Formula  Symmetry  Case  Functional  Result
triclinic K₃As₄OBr₂Cl₄F₇(010)  P1, No. 1  -  DFT (r2SCAN)  surface formation energy 0.1 J/m²
monoclinic Cu₂Nb₄O₁₁  P2₁, No. 4  -  r²SCAN+U  elastic shear modulus 55.3 GPa; tensile modulus 148 GPa
rhombohedral MgAl₁₀O₁₆  R3m, No. 160  temperature: 300, grain: 20  Boltzmann equation in the hybrid HSE06  average lattice thermal conductivity at 300 K from the Boltzmann transport equation (HSE06) 25.39 W/mK; smallest principal value of the HSE06 BTE lattice thermal conductivity tensor at 300 K 24.74 W/mK; κL anisotropy (max/min) at 300 K from the HSE06 phonon BTE 1.04; mode-averaged relative phonon linewidth ⟨Γ/ω⟩ (HSE06 + BTE, 300 K) 0.83 %; fractional contribution of the wave-like channel to κph at T = 300 K (BTE, HSE06 force constants) 6.19 %; average lattice thermal conductivity at 300 K for a grain size of 20 nm (HSE06) 6.3 W/mK
monoclinic MgBe₄S₅  P2₁, No. 4  -  r²SCAN+rVV10  magnetic moment per atom 0.0 Bohr magnetons per atom